DFT results

PBEsol gives tetragonal Ba3TaTi2O9 (P4/mmm) (+2% (001) biaxial strain, out-of-plane dimension fixed) a density of states N(E) averaged over approximately E_F ± 0.4 eV of 0.194 states/eV per atom, an elastic strain energy of 12.85 meV atom⁻¹ and an average of the two in-plane principal stresses (tension taken as positive) of 7.923 GPa.